Within rev-vdW-DF2, the surface reaction CH₃C(O)₂CHC(CH₂)O(ads) + O(ads) → CH₃C(O)₂CHC(CH)O(ads) + OH(ads) on Ir(100) (remark: not checked against measurements) is found to have a reaction energy (each species adsorbed separately) of -0.04 eV.